According to LAK, GeO2 (I41/amd) (remark: doubtful: it includes the strain energy of another functional's geometry) has an energy relative to the Ima2 structure of -51.06 meV/atom.
At the DFT (r2SCAN) level, orthorhombic ZnSnN2 (Pna21) shows an energy relative to the Ima2 structure of -443.7 meV/atom.
At the DFT (LDA) level, ZnGeN2 (P3m1) (remark: doubtful: it includes the strain energy of another functional's geometry) shows an energy relative to the Ima2 structure of -306.6 meV/atom.
According to DFT (r2SCAN), SiO2 (P6222) (remark: doubtful: it includes the strain energy of another functional's geometry) has an energy relative to the Ima2 structure of -7.42 meV/atom.
According to DFT (r2SCAN), Ca2In2O5 (I4/mmm) has an energy relative to the Ima2 structure of 446.3 meV/atom.
At the DFT (LDA) level, Ba2In2O5 (Pmm2) (remark: doubtful: it includes the strain energy of another functional's geometry) shows an energy relative to the Ima2 structure of 56.47 meV/atom.